DFT results

Calculations on a Zn atom (with a share of the trapped electrons; neighbours O at 1.89, 1.97 and 2.18 Å; nearest metal Zn at 2.40 Å; 2.2 Å from the defect) at an O vacancy holding one H (charge -1; as H on metal; the missing O was bonded to 1 Ga and 3 Zn; nearest metals Zn at 1.6 Å, Zn at 2.2 Å, Zn at 2.2 Å, Ga at 2.3 Å and Zn at 3.3 Å) in amorphous Ga-Zn oxide (Ga:Zn = 1:5) with r2SCAN (remark: a learned potential made the glass; it may ionize in a larger cell; metals trap two of the electrons, and in HSE06 such forms are almost never as stable as charge +1) yield a s-electron gain inside the atomic sphere vs. the same atom with no defect of 0.08.
Calculations on the complex formed by Ge-site Si and the Ge vacancy (Si$_\text{Ge}$–V$_\text{Ge}$) in tetragonal germanium oxide (charge -3, spin 1/2, about C1 symmetry, nucleus: O with 1 Si at 1.80 Å and 1 Ge at 1.93 Å, with the most spin) with DD-PBE0 on HSE06 geometries yield a Fermi contact hyperfine coupling a$_{iso}$ of ¹⁷O of -57.9 MHz, an anisotropic ¹⁷O hyperfine coupling constant b (A∥ = a + 2b) of -130 MHz and a ∫(ρ↑ − ρ↓) dV over the atom's Voronoi cell of 0.848 electrons.
With r2SCAN, we obtain for an O atom (bonded to 3 Ga; 3.00 Å from the defect) at interstitial H (charge -1; as a hydroxyl; nearest metals Ga at 2.6 Å, In at 2.7 Å, Ga at 2.8 Å, Ga at 2.9 Å and Ga at 3.2 Å) in amorphous In-Ga-O with In:Ga = 1:5 (remark: not checked against measurements; a learned potential made the glass; metals trap two of the electrons, and in HSE06 such forms are almost never as stable as charge +1; includes a lasting rearrangement of the glass; without the cell's charged background, about 0.2 eV higher per unit of positive charge; with the core hole its sign may differ) an initial-state O 1s core-level shift (CLS) from the mean O binding energy in the defect-free film of -0.03 eV and an O 1s binding energy shift in the initial-state approximation, relative to the same atom without the defect of 0.24 eV.
Calculations on Cd-site Rh (Rh$_\text{Cd}$) in cadmium(II) telluride with DD-RSH-CAM (remark: may be too deep) yield an emission FWHM at 300 K for hole capture in charge state -1 of 0.27 eV.
With PBEsol, we obtain for HfO$_{2}$:(Sr,Nb) in the polar Pca2₁ phase, on 3.12% and 6.25% of cation sites respectively (stress-free, Hf$_{29}$Nb$_{2}$SrO$_{64}$ SQS supercell, one configuration) (remark: not checked against measurements) a Hill bulk modulus, B$_{H}$ of 210 GPa and a Hill shear modulus, G$_{H}$ of 108 GPa.
Calculations on a Zn atom (bonded to 4 O; 3.64 Å from the defect) at an O vacancy with one H 3.7 Å away (charge -1; as H on metal; the missing O was bonded to 4 Zn; the metals nearest to the vacant site are Zn at 1.3 Å, Zn at 1.7 Å, Zn at 1.7 Å, Zn at 2.8 Å and In at 3.3 Å) in amorphous In-Zn-O with In:Zn = 1:3 with LAK on r2SCAN geometries (remark: such values missed their lab check; a learned potential made the glass; it may ionize in a larger cell; metals trap two of the electrons, and in HSE06 such forms are almost never as stable as charge +1; includes a lasting rearrangement of the glass) yield a nuclear quadrupole coupling constant C_Q of ⁶⁷Zn of 28.5 MHz.
With ωB97M-V/C-PCM//B3LYP-D4, we obtain for the aqueous oxidation of the Si-Si bond of SiH2-SiH2 in the ring SiH2(SiH2)5 (a cluster model of amorphous silicon) by H2O2 (multistep oxidation in 1 M etchant with 3 extra explicit solvent waters) (remark: this method missed its lab check; the change with temperature is unreliable) a log₁₀(k$_{TST}$/s⁻¹) per bond (80 °C, [etchant] = 1 M) of -9.4.
With r2SCAN, we obtain for an In atom (bonded to 6 O; to 5 O without the defect; 2.55 Å from the defect) at interstitial H (charge -1; as a hydroxyl; nearest metals In at 2.5 Å, In at 2.7 Å, In at 2.8 Å, Ga at 2.8 Å and Ga at 2.9 Å) in amorphous In-Ga-Zn-O (In:Ga:Zn = 10:1:1) (remark: such values missed their lab check, which had only other elements; a learned potential made the glass; it may ionize in a larger cell; metals trap two of the electrons, and in HSE06 such forms are almost never as stable as charge +1) a C_Q(¹¹⁵In) of -210 MHz and an asymmetry parameter η of the electric field gradient tensor of 0.72.
With r2SCAN with HSE06 band edges, we obtain for Au on Zr's site in ZrSiO4 (I41/amd) an E$_{ZPL}$ (electron capture, initial charge -1) of 3.61 eV, a relaxation energy for electron capture in charge state -1 of 1.02 eV, an avg. phonon energy (e⁻ capture at q = -1) of 86 meV, a Huang–Rhys factor S (lower bound, electron capture, q = -1) of 11.9, a classical activation energy for non-radiative electron capture by a centre of charge -1 of 1.63 eV and a full width at half maximum of the emission band at 300 K for electron capture at charge -1 of 0.72 eV.
With r2SCAN molecular dynamics, we obtain for one impact of a neutral 25 eV Ar atom on β-Si$_{3}$N$_{4}$(0001) surface with 6.0 OH/nm² and 6.0 NH/nm² (incident along the normal, on a line that passes 1.51 Å from H 1.1 Å above the top and 0.44 Å from H 0.5 Å above the top, slab at 0 K) (remark: one trajectory, not a mean) a kinetic energy of all atoms neither sputtered nor reflected at the end of the run (277 fs) of 4.25 eV, a rise in the system's potential energy when the run ends at 277 fs of 5.17 eV and an energy transferred to the surrounding solid, modelled by damping, over the full 277 fs trajectory of 11.39 eV.
Calculations on a Zn atom (neighbours O at 1.94, 1.96 and 2.22 Å; H at 1.60 Å; nearest metal In at 2.79 Å; 1.6 Å from the defect) at an O vacancy with one H 2.9 Å away (charge -1; as H on metal; the missing O was bonded to 3 In and 1 Zn; the metals nearest to the vacant site are In at 1.9 Å, In at 2.1 Å, Zn at 2.2 Å, In at 2.2 Å and In at 3.6 Å) in amorphous In-Ga-Zn oxide (In:Ga:Zn = 4:1:1) with r2SCAN (remark: not checked against measurements; a learned potential made the glass; it may ionize in a larger cell; metals trap two of the electrons, and in HSE06 such forms are almost never as stable as charge +1; without the cell's charged background, about 0.2 eV higher per unit of positive charge; with the core hole its sign may differ) yield an initial-state Zn 1s core-level shift (CLS) from the mean Zn binding energy in the defect-free film of 0.65 eV and a Zn 1s binding energy shift in the initial-state approximation, relative to the same atom without the defect of 0.13 eV.
With r2SCAN molecular dynamics, we obtain for a recoiling Te atom in Sb2Te3 (tetradymite structure, bonded to 6 Sb, 140-atom cell at 0 K, at r2SCAN+rVV10's lattice, kicked along [0.61 -1 0.39 -0.08], 37° from pointing at a bonded neighbour, on a line that passes 1.6 Å from the Te atom 4.0 Å ahead) a maximum displacement of the primary knock-on atom after a recoil of 20.6 eV of 4.16 Å.
With HSE06, we obtain for the complex formed by a substitutional C dopant and a substitutional C dopant (C$_\text{Si}$–C$_\text{Si}$) in elemental silicon (spin-polarized, total moment 0 μB at charge state 0 and 1 μB at charge state -1) (remark: the spin is unsure; may be a broken-symmetry spin state; the pair isn't bound at some charges; such values missed their lab check) a reorganization energy in charge state 0, from the optimized geometry of charge state -1 of 0.09 eV, a Huang–Rhys S of the final charge state 0 after a vertical transition at the geometry of charge state -1 of 2.8, an effective phonon energy ħΩ in charge state 0, along the 0/-1 configuration coordinate of 34 meV, a reorganization energy in charge state -1, from the optimized geometry of charge state 0 of 0.08 eV, a Huang–Rhys S of the final charge state -1 after a vertical transition at the geometry of charge state 0 of 2.4 and an effective phonon energy ħΩ in charge state -1, along the 0/-1 configuration coordinate of 33 meV.
Calculations on an O vacancy with added 2 H near the interface of amorphous SiO2 on amorphous InGaZnO4 (5.6 Å into the amorphous SiO2 from interface 2) with HISS (remark: one site in one model; the passivant doesn't stay bonded at the defect; includes a wider rearrangement of the stack; an unsure charge correction; its depth differs with its charge; not checked against measurements) yield a passivation energy gain relative to 2 free H atoms (positive = bound), for the Fermi level at E$_{V}$ in a-InGaZnO$_{4}$ of 12.16 eV and an energy released on binding 2 free H atoms, for E$_{F}$ at mid-gap of amorphous InGaZnO$_{4}$ of 8.61 eV.
With r2SCAN on HSE06 geometries, we obtain for the complex formed by Si-site vanadium and the Si vacancy in 4H-carborundum (4H polytype, -2 charge state, spin-1/2, Si_h and Si_k sites, roughly C1 symmetry) (remark: the ground state is unsure) a net unpaired spin on all carbon atoms combined of 1.00 electrons, a net unpaired spin on all silicon atoms combined of 0.03 electrons and a net unpaired spin on all vanadium atoms combined of -0.03 electrons.
With ωB97M-V/SMD//B3LYP-D4, we obtain for the third transition state in the aqueous cleavage of the Hf-O bond of Hf(OH)3-OHf(OH)3 (a cluster model of HfO2) by HO2⁻ (keeping its O-O bond) (3 further explicit waters, etchant at 1 mol/L, a path on which the metal first binds the new group; at this point: H transfer) a Hf(central)–O(leaving) Wiberg index of 0.42, a q$_{IAO}$(central Hf) of 1.67 e and a net atomic charge of the leaving O from IAO population analysis of -0.83 e.
Calculations on the gas-phase proton-transfer reaction RuCl3F + HF → RuCl2F2 + HCl with PW6B95-D3(BJ)//ωB97X-D3(BJ) (remark: the same calculation in ωB97M-V missed its lab check on activation energies; the saddle lies below the separated products; a ground state's spin is unsure; spin-contaminated) yield a ΔH‡ (298 K, singlet path, vs. separated reactants) of 51.5 kJ mol⁻¹.
Calculations on F⁻-induced Ge–O bond scission in the GeO$_{2}$ model cluster Ge(OH)$_{3}$-OGe(OH)$_{3}$ in water (no added explicit waters, c(etchant) = 1 mol dm⁻³, via an associative pathway) with ωB97M-V/SMD//B3LYP-D4 (remark: this method missed its lab check; with so few waters the separated reactants lie too high, so the etchant seems too reactive) yield a G(reactant complex) − G(separated reactants) at 25 °C of -58.5 kJ mol⁻¹, a ΔG‡(TS1) vs. separated reactants (Ge–F formation, 25 °C) of -55.6 kJ mol⁻¹, a free energy ΔG of the reaction intermediate referenced to infinitely separated reactants (adduct, 25 °C) of -79.9 kJ mol⁻¹ and a ΔG of the product complex vs. separated reactants (25 °C) of -29.3 kJ mol⁻¹.
Calculations on the band of the Si-O stretch of OH bonded to Hf and Si (mixed with the torsion of OH bonded to Si; 2 modes per cell) at the reacting site before the step Hf-O-H* + SiCl4 → Hf-O-SiCl3* + HCl (earlier: HfCl4 binds at O-H and loses Cl as HCl, then H2O replaces the grafted group's Cl with OH, releasing HCl (three times)) on α-cristobalite SiO2(101) with 4.9 single silanols per nm² (1.6 nm² cell) with PBEsol (remark: such values missed their lab check in r2SCAN+rVV10) yield an intensity-weighted mean harmonic frequency of 845 1/cm.
Calculations on the band of the In-O stretch of O bonded to Al, Ga and In (mixed with the bend of OH bonded to Al and In; one mode per cell) at the reacting site before the step O-H* + O-AlMe2* → (O)2AlMe* + CH4 (earlier: AlMe3 monomer binds at O-H and loses Me as CH4) on amorphous InGaZnO$_{4}$ with a surface OH density of 6.9 nm⁻² (cell area 1.2 nm²) with r2SCAN+rVV10 (remark: not checked against measurements; one small patch, and a learned potential made the glass; noisy force constants; less sure, as it couples to atoms that were held) yield an IR intensity per cell from the dynamic dipole normal to the surface of 0.2 km/mol.
Calculations on vanadium-site Os (Os$_\text{V}$) in divanadium nitride (P$\bar{3}$1m) (chemical-potential range limited by precipitation of the pure elements or by vacancies forming spontaneously, without other compounds as competing phases) with r2SCAN (remark: not checked against measurements) yield a defect formation energy of dissolved Os, V-rich chemical potentials, bulk Os reference of 2.56 eV and a defect formation energy of dissolved Os, N-rich chemical potentials, bulk Os reference of 0.92 eV.
With LDA on r2SCAN+rVV10 geometries, we obtain for a vacuum-separated Hf$_{0.5}$Zr$_{0.5}$O$_{2}$ (100) slab containing 8 cation planes and constructed from the tetragonal structure (space group P42/nmc) (indices for lattice parameters 3.6, 3.6 and 5.2 Å, cation planes alternately Hf and Zr, ε$_{biaxial}$ = -3%, pristine surfaces) (remark: not checked against measurements; the film left that phase as it relaxed, and what it became depends on the search) an unsigned vacuum potential jump ΔV$_{vac}$ between opposite faces of 0.00 eV.
Calculations on a Ga vacancy with added 2 H near the interface of SiO2 on the polar faces of GaN (d = 3.3 Å into GaN, interface 1: Ga-polar GaN(0001)/SiO$_{2}$) with r2SCAN (remark: one site in one model; this method missed its lab check) yield a N–H interatomic distance, q = -1 of 1.024 Å, a harmonic N-H stretch wavenumber, charge state -1 of 3368 1/cm, an anharmonic N–H stretch-mode frequency at charge state -1 of 3196 1/cm, a harmonic ω(N-D) at charge state -1 of 2461 1/cm and an anharmonic ν(N-D), q = -1 of 2369 1/cm.
Calculations on an In atom (bonded to 5 O; 3.93 Å from the defect) at interstitial H (charge +1; as a hydroxyl; nearest metals In at 2.5 Å, In at 2.7 Å, In at 2.7 Å, In at 2.8 Å and In at 2.9 Å) in amorphous In-Ga oxide (In:Ga = 2:1) with r2SCAN (remark: such values missed their lab check, which had only other elements; a learned potential made the glass; the sign means little, as η is near 1) yield a C_Q(¹¹⁵In) of 160 MHz and an asymmetry parameter η of the electric field gradient tensor of 0.97.
Calculations on the Ti_Mo–Cl_Mo defect pair in molybdenum (Im$\bar{3}$m) (supercell size: 108 sites) with RPBE on rescaled r2SCAN geometries (remark: not checked against measurements; only an order of magnitude, with no vibrational entropy) yield a base-10 logarithm of the mass-action constant for pair formation at 100 °C (dilute solution, concentrations per host atom) of 2.6 and a base-10 logarithm of the mass-action constant for pair formation at 400 °C (dilute solution, concentrations per host atom) of 1.7.
Calculations on Cu diffusion along the coincidence interface of Ru(0001) with N-terminated WC-type TaN(0001) (matched at 16:13 surface cells, rotated by 13.9°, TaN strained by 2.2% and 2.2%) with PBEsol (remark: the same calculation in r2SCAN missed its lab check; an idealized interface) yield a relative energy of substitutional Cu, referenced to the most stable Cu state there of 0.00 eV.
With DD-r2SCAN, we obtain for the complex formed by Ga-site Cu and As-site N (Cu$_\text{Ga}$–N$_\text{As}$) in gallium(III) arsenide (charge-state-specific ground-state geometry) (remark: the spin is unsure) a trap level E$_{t}$ − E$_{v}$ (0/−) of 0.18 eV, a d(E$_{T}$ − E$_{V}$)/dp, 0/-1 level of -1 meV/GPa and a shift per unit pressure of the (0/-1) trap depth measured from the conduction band edge, E$_{C}$ − E$_{T}$ of 114 meV/GPa.
With rev-vdW-DF2, we obtain for the dissociation of adsorbed CoH(PF$_{3}$)$_{4}$ into adsorbed CoH(PF$_{3}$)$_{3}$ and PF$_{3}$ on Si-terminated CoSi$_{2}$(111) with 6.1 preadsorbed Co atoms per nm² (surface cell area 1.49 nm²) (remark: this method missed its lab check on clean surfaces' barriers; the program warned about an electronic state; no saddle, as the path falls straight to the products; further bonds break past the saddle; the top lies below the separated reactants or products) an E$_{max}$(proposed path) − E(gas-phase reactant) of -1.01 eV.
With HSE06, we obtain for the complex formed by O-site F and H at an interstitial site (F$_\text{O}$–H$_\text{i}$) in corundum (aluminium oxide) (spin-polarized, total moment 1 μB at charge state +1 and 0 μB at charge state 0) (remark: one charge is never the lowest (negative U); one vibration describes it poorly; such values missed their lab check) a Huang–Rhys S of the final charge state +1 after a vertical transition at the geometry of charge state 0 of 64, an effective phonon energy ħΩ in charge state +1, along the +1/0 configuration coordinate of 44 meV, a Huang–Rhys S of the final charge state 0 after a vertical transition at the geometry of charge state +1 of 47, an effective phonon energy ħΩ in charge state 0, along the +1/0 configuration coordinate of 53 meV and a full width at half maximum of the emission band at 0 K for electron capture at charge +1 of 0.63 eV.
Calculations on wurtzite AlN alloyed with Zn and Ge at 4.17% and 4.17% of the cation sites, respectively (stress-free, single Al$_{44}$Zn$_{2}$Ge$_{2}$N$_{48}$ special quasirandom structure, collective polarization reversal through the hexagonal-BN-like intermediate) with r2SCAN+rVV10 yield a cell volume per cation at the saddle point of 19.72 Å^3, a transition-state c/a ratio of 1.294 and a computed E$_{gap}$ (at the transition state) of 3.29 eV.
With ωB97M-V//ωB97X-D3(BJ), we obtain for gaseous Mn(SiH3)(CO)5 (name: pentacarbonyl(silyl)manganese) (remark: not checked against measurements; far from the other functionals) a vertical detachment energy of the anion of 2.04 eV.
With PBE0-D3(BJ)//ωB97X-D3(BJ), we obtain for the gas-phase dissociative ionization e⁻ + SiH(NMe2)3 → SiH(NMe2)2 + NMe2⁺ (rearranged) + 2 e⁻ (remark: not checked against measurements) a 0 K thermochemical threshold energy of 9.79 eV.